First-principles data

formula & symmetry & system & theory & result \\
\hline
URhGa5 & P4/mmm & +0.8% [100] uniaxial strain & r2SCAN meta-GGA & density of states within about 0.2 eV of the Fermi level 0.473 states/eV per atom; energy relative to the unstrained cell 0.690 meV/atom; uniaxial stress, positive in tension 1.556 GPa \\
In6NP4As & P3m1 & - & DFT (PBEsol) & bulk modulus 68 GPa \\